First-principles data

## RaCaSe2 (space group R-3m, #166)
PBEsol results
lowest optical phonon frequency at Γ (imaginary shown as negative): 80.61 cm-1
relative permittivity εr (electronic contribution, averaged over directions): 5.763
directionally averaged long-wavelength refractive index: 2.401
double refraction (ne − no): 0.044

## Al3NPAs (space group P3m1, #156)
PBEsol results
lowest optical phonon frequency at Γ (imaginary shown as negative): 47.42 cm-1